Ni8Co3(113) in C2/m, #12 by r2SCAN meta-GGA -> vacuum work function 4.95 eV
Fe3Al2Si4 in Cmcm, (114) surface, no spin by r2SCAN meta-GGA -> vacuum work function 4.71 eV
NiNbGe(210) in Pnma, #62, spin-restricted by r2SCAN meta-GGA -> vacuum work function 4.58 eV
Y4Se3S2(001) in C2/m, #12 by DFT (PBEsol) -> vacuum work function 3.69 eV
Ta2Be3 in Cmcm, (001) surface by r2SCAN meta-GGA -> vacuum work function 4.60 eV
Cu3Ti-type SnCu3(121) by r2SCAN meta-GGA -> vacuum work function 4.61 eV
Li2Mg6Al in Fmmm, (001) surface by r2SCAN meta-GGA -> vacuum work function 3.86 eV
WVO4(111) in Pbcn, #60 by r2SCAN meta-GGA -> vacuum work function 4.40 eV
Pd7Ni5(30-2) in C2/m, #12 by r2SCAN meta-GGA -> vacuum work function 4.77 eV
In5AuRh6(010) in Cmmm, #65 by r2SCAN meta-GGA -> vacuum work function 4.65 eV
Zr5As2Te4 in C2/m, (101) surface by r²SCAN+D4 -> vacuum work function 3.96 eV
Nb3B2(211) in P4/mbm, #127 by DFT (PBEsol) -> vacuum work function 4.00 eV [experimental value: Nb3B2 (P4/mbm): work function 3.37 eV (298 K)]
Pd9TiLa2(110) in P4/mmm, #123 by r2SCAN meta-GGA -> vacuum work function 3.71 eV
Ba2Pd9Sb3 in C2/c, (10-1) surface by DFT (PBEsol) -> vacuum work function 3.24 eV
NiB in Cmcm, (111) surface, no spin by r2SCAN meta-GGA -> vacuum work function 5.28 eV
CdHf3N(110) in Pm-3m, #221 by r2SCAN meta-GGA -> vacuum work function 3.67 eV
Ti3S in Cmcm, (010) surface by r2SCAN meta-GGA -> vacuum work function 3.86 eV
Ga3IrTi2(10-14) in P63/mmc, #194 by r2SCAN meta-GGA -> vacuum work function 4.18 eV
GaNi5Fe2(111) in Cmmm, #65 by r2SCAN meta-GGA -> vacuum work function 4.62 eV
NiNb4Si(332) in P4/mcc, #124, spin-restricted by r2SCAN meta-GGA -> vacuum work function 4.23 eV
Sc2YO4(001) in Cmcm, #63 by r²SCAN+rVV10 -> vacuum work function 3.70 eV
Sc4TlSe3(01-18) in R-3m, #166 by r2SCAN meta-GGA -> vacuum work function 3.15 eV
β-Nb2C(20-21) by r2SCAN meta-GGA -> vacuum work function 3.35 eV
ordered W0.4Mo0.6(107) in I4/mmm, #139 by r2SCAN meta-GGA -> vacuum work function 4.36 eV
La3Pd4 in R-3, (41-50) surface by r2SCAN meta-GGA -> vacuum work function 2.96 eV
Fe4Zr3Si4(121) in Immm, #71 by r²SCAN+rVV10 -> vacuum work function 4.27 eV
AuNiZr(210) in Pnma, #62, spin-restricted by r2SCAN meta-GGA -> vacuum work function 4.21 eV
Al4Rh2Sc5(010) in Pbam, #55 by r2SCAN meta-GGA -> vacuum work function 3.56 eV
Y3InC in Pm-3m, (110) surface by r²SCAN+rVV10 -> vacuum work function 2.36 eV
SnRhMg3(110) in Cmcm, #63 by DFT (PBEsol) -> vacuum work function 3.52 eV
Ti2Si(111) in I4/mcm, #140 by r2SCAN meta-GGA -> vacuum work function 3.92 eV
Nb2HfC2(011) in Immm, #71 by r²SCAN+rVV10 -> vacuum work function 3.66 eV